Calculated properties

Crystal  Space group  System  Functional  Minimum Au–S interatomic distance in charge state +1 [Å]  Minimum Au–Zn interatomic distance in charge state -1 [Å]
Zn₄SeS₃  No. 215  gold interstitial, alloy with an ordered atomic arrangement  r2SCAN meta-GGA  2.29  2.41